Simulation summary

O4TiV(100) surface (No. 113), 6.8 Å thick by WC -> work function Φ 5.25 eV
CuPt-ordered GaInSb2(11-20) surface, 4.5 Å thick by DFT (PBE) -> EA 3.55 eV